a single Al adatom on Ta(100); r2SCAN+rVV10; shortest distance to an Ta atom at the transition state of the lowest-barrier hop 2.62 angstrom; perpendicular height at the transition state for the most favourable hop, referenced to the clean surface's highest atom 1.80 angstrom; Bader charge at the saddle point of the lowest-barrier hop 0.21 e; adatom spin moment magnitude (Hirshfeld) at the lowest-barrier hopping saddle point 0.00 μB
a parallel bilayer of CdI2-type ZnBr2 on GaSe sliding from AbbA BcA to AbbA CaB stacking, sites lettered from the bottom, anions in capitals, strained to a common lattice; LDA (remark: not checked against measurements); lattice const. 3.686 angstrom; shift in the vacuum electrostatic potential step, Δ(V_above − V_below) 37.6 mV; switchable 2D polarisation (half the magnitude of the change in vertical dipole per unit area) 0.166 pC/m; ΔE_slide from AbbA BcA stacking 13.03 meV per unit cell; sliding barrier per area (out of AbbA BcA stacking) 1.107 meV/Å²; E_b for sliding from AbbA CaB stacking 10.01 meV per unit cell
wurtzite GaN [P63mc], Li on Ga's site, neutral, 2 unpaired electrons, 1e20 defects/cm³, 300 K, relaxation-time approximation; r2SCAN + T-matrix and Boltzmann transport (remark: this method missed its lab check; leaves out scattering by the defect's spin or reorientation; the change in the bonds probably reaches beyond the atoms calculated; sensitive to a small gap between the defect's levels); phonon frequency at 50% thermal conductivity accumulation 2.0 THz; phonon MFP at 50% thermal conductivity accumulation 650 nm
the reaction Ni(acac)* → Ni(CH3C(O)CHC(CH2)O)* + H* on Al-terminated NiAl(100), acac: acetylacetonate; r2SCAN+rVV10//rev-vdW-DF2 (remark: the same calculation in rev-vdW-DF2 missed its lab check); activation energy (E_a) relative to the adsorbed reactant state 0.89 eV
AlN, vacancy–gallium complex (V_Al–Ga_Al), net spin moment: 1 μB for charge -2, 0 μB for charge -3, metastable defect configuration for charge -2; DD-r2SCAN (remark: such values missed their lab check); vertical photoluminescence energy for electron capture at charge -2 2.38 eV; vertical photoionization energy for electron emission from charge state -3 4.03 eV; vertical luminescence energy for valence-band hole capture, initial defect charge -3 2.62 eV; vertical excitation energy from the VBM to the defect level, initial charge state -2 4.27 eV
N dangling bond with three Al back bonds close to the interface of Al₂O₃ on (0001) Al₀.₂₅Ga₀.₇₅N, 1.1 Å into the Al0.25Ga0.75N from interface 2, the N face, (000-1), of Al0.25Ga0.75N against Al2O3, total charge 0, reaction: N• + H2 → N-H + H; r²SCAN (remark: one path at one site in one model; not checked against measurements); reaction energy from isolated reactants to isolated products -0.11 eV
4H-SiC, magnesium–fluorine complex (Mg_Si–F_C), 4H structure, net charge +1, Cs-symmetric geometry; r²SCAN (remark: may depend on the cell's size and k-points); average Mg–C bond length over 3 bonds to the defect Mg 2.057 angstrom; d_min(F–Si) at the defect 1.869 angstrom; total spin moment m_spin 0 μB
uncovered (111) face of iridium, band of the antisymmetric deformation of CH3 bonded to Ir (mixed with the antisymmetric deformation of CH3 bonded to Ga; 2 modes per cell) at the reacting site after the step GaMe3 → GaMe2* + Me*, lateral cell size 1.0 nm²; r2SCAN+rVV10 (remark: such values missed their lab check in r2SCAN+rVV10; the product may have lower forms); lowest harmonic frequency in the band 1427 cm^-1; ω_harm (highest mode of the band) 1436 cm^-1
free-standing (1̄11) slab of monoclinic (P21/c) ZrO₂ with 6 cation layers, bare surfaces, 1 Ta-for-Zr and 1 N-for-O substitutions per 44 Å² cell, dopants in the second cation layer; LDA on r2SCAN+rVV10 geometries (remark: the same calculation in r2SCAN+rVV10 missed its lab check); Ta dopant segregation energy from the center of the film (negative favors segregation) -0.231 eV per Ta
outward diffusion of B at the N-terminated ε-TaN(101̄1) surface, 1.2 B nm⁻², initial state: lowest-energy site 2.15–4.3 Å deep, final state: lowest-energy site ≤ 2.15 Å deep; RPBE on rescaled rev-vdW-DF2 geometries (remark: not checked against measurements; the saddle leads to a state with a displaced host atom; not the effective barrier, as the route passes a lower minimum that would trap the atom); E_TS − E_IS without zero-point energy 1.15 eV
amorphous Ga-Zn oxide (Ga:Zn = 2:1), Ga atom (bonded to 4 O; 3.60 Å from the defect) at an O vacancy holding two H (charge 0; as two H on metals; the missing O was bonded to 3 Ga; nearest metals Ga at 1.8 Å, Ga at 2.1 Å, Ga at 2.2 Å, Zn at 3.4 Å and Ga at 3.5 Å); r²SCAN (remark: not checked against measurements; a learned potential made the glass; with the core hole its sign may differ); initial-state Ga 1s core-level shift (CLS) from the mean Ga binding energy in the defect-free film 0.21 eV; initial-state ΔBE(Ga 1s) vs. the same atom without the defect 0.06 eV
N(CH₃)₂-precovered (3.7 nm⁻²), Si-terminated Mo₃Si(110) with adsorbed SiH₄, simulation cell of 1.35 nm² in the surface plane; optB88-vdW//rev-vdW-DF2 (remark: the same calculation in rev-vdW-DF2 missed its lab check on clean surfaces; the search may have missed a lower arrangement of the layer); adsorption energy E_ads (negative = bound) -0.97 eV; adsorption energy relative to that on the clean surface (positive = destabilized) 0.29 eV
silicon monovacancy near the interface of Al₂O₃ with the (001) face of silicon, 4.6 Å into the Si from interface 1, upper (001) face of Si against Al₂O₃, site bonded to 4 Si, E_F at the Si VBM, vs. Si; HISS (remark: one site in one model; the defect moves or rebonds away from this site; a nearby site is lower; a lower state of another sort isn't counted; not checked against measurements); ΔH_f (q = -2) 5.84 eV
uncovered (111) face of copper, N atom (bonded to H and 2 C, and to Cu of the surface) of intact adsorbed HNEt2, surface concentration Γ = 1.14 nm⁻²; RPBE ΔSCF on r2SCAN+rVV10 geometries (remark: its lab check passed, but had no case like this); N 1s binding energy (referenced to the Fermi level, calibrated to one measured line) 399.58 eV
breaking of the Si-Ge bond in a cluster model of SiGe, Si(SiH₃)₂(OH)-GeH₃, on reaction with OH⁻ in the aqueous phase, 1 M etchant, 3 more waters treated explicitly, associative channel; r2SCAN-D4/SMD//B3LYP-D4 (remark: this method missed its lab check); Gibbs energy change ΔG for forming the prereaction complex from the separated reactants at 25 °C -22.8 kJ/mol; activation free energy ΔG‡ from the isolated reactants to TS1 at 25 °C (H transfer with formation of the Si-O bond) 29.3 kJ/mol; relative Gibbs energy of intermediate 1 (adduct, 25 °C, separated reactants = 0) 4.6 kJ/mol; Gibbs free energy of the second intermediate (bond cleaved, new group on the central atom) relative to the separated reactants at 25 °C -20.1 kJ/mol; TS3 free energy referenced to the free reactants (H transfer, 25 °C) -14.2 kJ/mol; relative Gibbs energy of the post-reaction complex (25 °C, separated reactants as zero) -79.9 kJ/mol
gas-phase dissociative electron attachment e⁻ + SbCl2(OSiMe3) → SbCl2⁻ + OSiMe3; r2SCAN-D4//ωB97X-D3(BJ) (remark: not checked against measurements; a ground state's spin is unsure); 0 K thermochemical limit for the reaction 1.95 eV
one Cr atom on free-standing pristine monolayer h-BN, at 2% biaxial tension; r2SCAN+rVV10 (remark: not checked against measurements; assumes that the spin changes freely); through-plane migration barrier across the sheet from the landing site 5.59 eV
hexagonal La₂O₃, cobalt substituting for lanthanum (Co_La), net spin moment: 3 μB for charge -1, 2 μB for charge -2, metastable defect configuration for charge -2; r²SCAN (remark: it has rearranged away from the named sites; the carrier changes its orbital on the way; a real capture probably passes through an excited state; one vibration describes it poorly; the host also self-traps holes; from an extrapolated curve; such barriers missed their lab check, and real ones can be far lower); activation barrier for capture of a hole at charge -2, Marcus model 0.56 eV
RuCp2 adsorbed on α-cristobalite SiO2(101) with 4.9 Si-H per nm², non-dissociative adsorption, θ = 0.61 nm⁻²; HSE06-D3//r2SCAN+rVV10 (remark: not checked against measurements); adsorption energy (negative if bound) -0.55 eV
amorphous In-Zn-O with In:Zn = 1:5, Zn atom (bonded to 4 O at 1.90 to 2.12 Å), sample 6, generated by quenching, no defect introduced; LAK on r2SCAN geometries (remark: such values missed their lab check; a learned potential made the glass); C_Q(⁶⁷Zn) -25.3 MHz
monoclinic ZrO₂, gallium–fluorine complex (Ga_Zr–F_O), charge +1, spin 1/2, on the O site with 3 Zr at a mean 2.09 Å, about C1 symmetry, nucleus: Ga with 5 O at 1.90 to 2.12 Å, part of the defect, 2.12 Å from the atom with the most spin; DD-PBE0 on HSE06 geometries (remark: a lower, rearranged state exists; the sign means little, as η is near 1); ⁶⁹Ga quadrupolar coupling constant C_Q 21.7 MHz
amorphous Al₂O₃ bearing 7.2 OH groups per square nanometer, N atom (in C16H41N4Ta; bonded to H, 2 C and Ta; donating an H bond to O) of reacted Ta(NtBu)(NEt2)3 (turned into C16H41N4Ta (with H2 from the slab, on O)), surface concentration Γ = 0.45 nm⁻²; r2SCAN+rVV10 (remark: one small patch, and a learned potential made the glass; the surface is metastable, as it has a lower form; other products may be lower); bonded N–H distance 1.06 angstrom; bonded N–C distance 1.49 angstrom; bonded N–Ta distance 2.26 angstrom; H···O hydrogen-bond length (as donor) 1.62 angstrom; height along the surface normal, measured from the adsorbate-free slab's topmost heavy atom 1.3 angstrom
amorphous In-Ga-O with In:Ga = 2:1, In atom (bonded to 6 O; 2.65 Å from the defect) at an O vacancy holding two H (charge +2; as one H on metal and a hydroxyl; the missing O was bonded to 1 In and 2 Ga; nearest metals Ga at 2.0 Å, Ga at 2.1 Å, In at 2.4 Å, In at 3.0 Å and Ga at 3.7 Å); r²SCAN (remark: such values missed their lab check, which had only other elements; a learned potential made the glass); quadrupole coupling constant C_Q of ¹¹⁵In 254 MHz; EFG asymmetry parameter η 0.66
clean W(110) single-crystal surface, ordered monolayer of the phosphonic acid C18H39O3P (R-PO(OH)2 → RPO3H* + ½ H2, R = octadecyl), molecular coverage 3.54 nm⁻², 1 per periodic cell; r2SCAN+rVV10 on rev-vdW-DF2 geometries (remark: this kind of calculation missed its lab check; such changes were mostly too negative); work function shift relative to the uncoated surface -2.28 eV